Computed values

a free-standing (101) film of 3 cation layers cut from tetragonal (P42/nmc) Hf0.5Zr0.5O2, indexed on a 3.6 × 3.6 × 5.2 Å cell, Hf and Zr in alternate planes, with 4 H2O taken up on each face per 45 Å² cell by r²SCAN+rVV10 (remark: not checked against measurements; it may have no barrier to the lower form; sensitive to the arrangement of H; only metastable) -> mean bond distance of OH bridging 3 cations on the side with the higher vacuum level 2.36 Å, average net Bader charge of OH with 3 cation neighbors at the higher-vacuum-level surface -0.71 e, average bond length d of H2O with 1 cation neighbor on the higher-vacuum-level side 2.42 Å, average partial charge (Bader) on H2O attached to 1 cation on the face where the vacuum level is higher -0.02 e